DFT results

Sr substituting for Zr in monoclinic zirconium oxide (P21/c) (net spin 2 μB at charge +2 and 1 μB at charge +1, in a metastable form at charge +1) was studied in HSE (remark: the same atoms are lower as another defect; such values missed their lab check), where its effective phonon energy (charge +2, along the +2/+1 configuration coordinate) equals 33 meV, its relaxation energy (charge +1, from the geometry of charge +2) equals 1.39 eV, its Huang Rhys factor (charge +1, from the geometry of charge +2) equals 34, its effective phonon energy (charge +1, along the +2/+1 configuration coordinate) equals 37 meV and its emission width at 0 K (electron capture at charge +2) equals 0.61 eV. Within r²SCAN, Cr substituting for Mg in rock-salt magnesia (net spin 2 μB at charge +2 and 3 μB at charge +1) (remark: such values missed their lab check) is found to have an effective phonon energy (charge +2, along the +2/+1 configuration coordinate) of 71 meV, a relaxation energy (charge +1, from the geometry of charge +2) of 1.11 eV, a Huang Rhys factor (charge +1, from the geometry of charge +2) of 14, an effective phonon energy (charge +1, along the +2/+1 configuration coordinate) of 72 meV and an emission width at 0 K (electron capture at charge +2) of 0.71 eV. Zn on In's site in bixbyite In2O3 (Ia-3) (on the In site with 6 O neighbours at a mean 2.19 Å, net spin 1 μB at charge 0 and 0 μB at charge -1, in a metastable form at charge 0) was studied in r²SCAN (remark: the same atoms are lower as another defect; such values missed their lab check), where its effective phonon energy (charge 0, along the 0/-1 configuration coordinate) equals 32 meV, its relaxation energy (charge -1, from the geometry of charge 0) equals 0.50 eV, its Huang Rhys factor (charge -1, from the geometry of charge 0) equals 11, its effective phonon energy (charge -1, along the 0/-1 configuration coordinate) equals 37 meV and its emission width at 0 K (electron capture at charge 0) equals 0.39 eV. Within HSE, an interstitial H atom in zinc-blende aluminium arsenide (net spin 1 μB at charge 0 and 0 μB at charge -1) (remark: one charge is never the lowest (negative U); such values missed their lab check) is found to have an effective phonon energy (charge 0, along the 0/-1 configuration coordinate) of 21 meV, a relaxation energy (charge -1, from the geometry of charge 0) of 0.92 eV, a Huang Rhys factor (charge -1, from the geometry of charge 0) of 38, an effective phonon energy (charge -1, along the 0/-1 configuration coordinate) of 24 meV and an emission width at 0 K (electron capture at charge 0) of 0.34 eV. Within r²SCAN, a pair made of an O vacancy and Li substituting for Ga in beta-gallia (on the Ga site with 4 O neighbours at a mean 1.84 Å and the O site with 3 Ga neighbours at a mean 1.91 Å, net spin 1 μB at charge +1 and 0 μB at charge 0) (remark: such values missed their lab check) is found to have an effective phonon energy (charge +1, along the +1/0 configuration coordinate) of 30 meV, a relaxation energy (charge 0, from the geometry of charge +1) of 1.13 eV, a Huang Rhys factor (charge 0, from the geometry of charge +1) of 26, an effective phonon energy (charge 0, along the +1/0 configuration coordinate) of 38 meV and an emission width at 0 K (electron capture at charge +1) of 0.59 eV.